Calculated properties

Q: What does r²SCAN give for AuLaO₂ (No. 71)?
A: The wavenumber of the most intense infrared band is 540 cm^-1, the IR intensity of the most intense mode is 1175 km/mol, the total infrared intensity is 2573 km/mol and the maximum polar LO phonon wavenumber is 670 cm^-1.

Task: estimate the HSE06 with spin–orbit coupling result for electrons in SrBiO3 (C2/m).
Answer: (PF/τ)_max (300 K) 5.0 ×10¹⁰ W/(m K² s), (PF/τ)_max (600 K) 18 ×10¹⁰ W/(m K² s) and (PF/τ)_max (900 K) 35 ×10¹⁰ W/(m K² s)

Q: What does r²SCAN give for the O 1s core level of polar orthorhombic O₂Zr (reference: IrO2, in space group 136)?
A: The core-level binding energy referenced to the VBM is 527.86 eV, the binding energy shift ΔE_B is -2.14 eV, the initial-state term of the binding energy shift ΔE_B is -3.60 eV and the final-state contribution to the core-level shift is 1.46 eV.

Task: estimate the r²SCAN result for Gd3CuSnS7 (P63) (remark: without LO-TO splitting).
Answer: highest phonon wavenumber at q = 0 (without LO–TO splitting) 384 cm^-1

Task: estimate the r2SCAN+U result for uvarovite garnet Ca₃Cr₂O₁₂Si₃.
Answer: vibrational Helmholtz free energy at 50 K 85 meV/atom, vibrational Helmholtz free energy at 100 K 85 meV/atom, vibrational Helmholtz free energy at 200 K 79 meV/atom, vibrational Helmholtz free energy at 298 K 68 meV/atom, vibrational Helmholtz free energy at 600 K 1 meV/atom and vibrational Helmholtz free energy at 1000 K -140 meV/atom

Task: estimate the HSE06 with spin–orbit coupling result for free holes in CaNNbO₂ (No. 26).
Answer: absolute Seebeck coefficient S(T = 300 K) at doping level N = 1e+18 cm⁻³ 605 μV K⁻¹, absolute Seebeck coefficient S(T = 300 K) at doping level N = 1e+19 cm⁻³ 407 μV K⁻¹, absolute Seebeck coefficient S(T = 300 K) at doping level N = 1e+20 cm⁻³ 218 μV K⁻¹ and absolute Seebeck coefficient S(T = 300 K) at doping level N = 1e+21 cm⁻³ 70 μV K⁻¹

Q: What does r2SCAN+rVV10 give for GaAlSb2 (R3m) (at 300 K)?
A: The κ_ph is 40 W/(m·K), the κ_lat without phonon-isotope scattering is 41 W/(m·K), the κ_L at 100 nm grain size is 11 W/(m·K), the lattice thermal diffusivity α_L is 30 mm²/s, the volumetric specific heat at constant volume is 1.34 MJ/(m³ K) and the anharmonic linewidth/frequency (heat-capacity-weighted, %) is 0.39.

Q: What does r²SCAN give for GaNiTa (No. 216)?
A: The electronic dielectric constant is 24.2, the ionic contribution to the dielectric constant is 6.43, the refraction index is 4.92, the linear birefringence is 0.000, the reflectance R (hν < E_g) is 0.439 and the electronic polarisability is 9.78 Å³ per formula unit.

Q: What does PBEsol with spin–orbit coupling give for MgPd2Sb (Fm-3m)?
A: The phonon energy ħω below which 50% of the resistivity ρ(77 K) arises is 6.2 meV.

Q: What does r2SCAN+U give for Ni2Pt3O8 (C2/m) (remark: without LO-TO splitting)?
A: The highest phonon wavenumber at q = 0 (without LO–TO splitting) is 677 cm^-1.

Task: estimate the r²SCAN result for Cd₂O₅U (No. 15) (at 300 K).
Answer: cubic-to-harmonic force ratio in percent at classical thermal displacements 17, four-phonon share of heat-carrying phonon scattering in per cent 21 and coherence contribution to lattice thermal conductivity in percent 28

Task: estimate the r²SCAN result for B₂BaGa₂O₇ (No. 63).
Answer: direction-averaged coefficient of linear thermal expansion (CLTE) at room temperature 6.8 ×10⁻⁶ K⁻¹, mean α_L (300–1000 K) 8.0 ×10⁻⁶ K⁻¹, fully quasi-harmonic thermal expansion coefficient at room temperature 6.9 ×10⁻⁶ K⁻¹, average Gruneisen parameter at room temperature 0.77, (∂P/∂T)_V at room temperature 1.7 MPa/K and ZPE-induced relative change in equilibrium volume 0.71 % of volume